Computed values

According to DFT (PBE), Br2CaCl2Sr (space group R3m) has a ΔE_f of -2.29 eV/atom.